First-principles data

compound; symmetry; case; functional; result
tetragonal SiS2; I-42d; interstitial S; r2SCAN with HSE06 band edges; "(+1/+2) charge transition level above the VBM 0.59 eV; (+1/+2) charge transition level below the CBM 3.61 eV; (0/+1) charge transition level above the VBM 0.65 eV; donor ionization energy (0/+1) 3.55 eV; (-2/0) charge transition level above the VBM 3.58 eV; (-2/0) charge transition level below the CBM 0.62 eV"
SrCaTeSe; R3m, #160; lanthanum-for-calcium substitution; r2SCAN+rVV10 with HSE06 band edges; "(0/+1) charge transition level above the VBM 2.37 eV; donor ionization energy (0/+1) 0.04 eV"